GGA-PBEsol run on Ti2CrCN2 [P-3m1], S substituting for C, 1 in 4 finished: substitution energy = 0.61 eV
r²SCAN run on Ti₆InAlC₂ [P4/mmm], Zn_Al defect, 1 out of 4 finished: substitution energy = 0.45 eV
rev-vdW-DF2 run on Pt₃Se₄Te₂ [P3m1], Fe_Pt defect (site 3 of 3), 1 out of 12 finished: substitution energy = 0.44 eV
GGA-PBE run on NbNiSi [F4̄3m], Ti_Nb defect, 1 out of 8 finished: substitution energy = -1.32 eV
GGA-PBEsol run on A15 Ti₃Ir, Co_Ir defect, 1 out of 8 finished: substitution energy = 1.80 eV
AM05 run on RuNiAl4 [R-3m], Cu substituting for Ru, 1 in 4 (remark: doubtful: it includes the strain energy of another functional's geometry) finished: substitution energy = 0.06 eV
GGA-PBE run on TaMoCN [P3m1], Bi_Ta defect (next to 6 C), 1 out of 8 finished: substitution energy = 7.03 eV
revPBE+D3(BJ) run on InGa₃Se₃S [P3m1], Sn_In defect, at a (0001) biaxial strain of +2% (ordered structure's axes), site fraction 1/4 (remark: doubtful: it includes the strain energy of another functional's geometry) finished: substitution energy = 1.04 eV
SevenNet-0 (machine-learned potential) run on CdIn₂O₄ [I4₁/amd], F_O defect, 1 out of 16 finished: substitution energy = -0.75 eV
PET-OMAD-S (machine-learned potential) run on ZrTi₃Si₄ [Pm], Ag_Ti defect (site 2 of 3), 1 out of 12 (remark: doubtful: the cell isn't fully relaxed) finished: substitution energy = 3.07 eV
r²SCAN run on Sn₃SiGe₄ [Cm], In_Sn defect (site 1 of 3), 1 out of 12 (remark: doubtful: it includes the strain energy of another functional's geometry) finished: substitution energy = 0.19 eV
LDA run on MoP [P3m1], C_P defect, 1 out of 18 finished: substitution energy = 2.42 eV